Calculations on cesium hexafluorozirconate (Cs2ZrF6) (#164) with DFT-HSE06 yield a calculated band gap of 9.2 eV.
Calculations on LiCr5S8 (#8) with DFT-HSE06 yield a calculated band gap of 2.1 eV.
With DFT-HSE06, we obtain for CsHgRuCl6 (#149) a calculated band gap of 1.9 eV.
With DFT-r2SCAN, we obtain for Mg2GaNbN4 (#31) a calculated band gap of 3.4 eV.